| Crystal | Symmetry | Case | Theory | Result |
|---|---|---|---|---|
| alpha-Al2O3 | R-3c | Ca(Al)-Hf(Al) pair, Q = +2, S = 1, ~C1 | HSE06 | net spin on all the Al atoms -0.03 electrons; net spin on all the Ca atoms 0.03 electrons; net spin on all the Hf atoms 0.00 electrons; net spin on all the O atoms 2.00 electrons |
| AlN | - | Ga(Al)-Mg(Al) pair, net charge 0, electron spin 1/2, roughly Cs local symmetry | DD-PBE0 on HSE06 geometries | net spin on all the Al atoms -0.01 electrons; net spin on all the Ga atoms -0.01 electrons; net spin on all the Mg atoms 0.02 electrons; net spin on all the N atoms 0.99 electrons |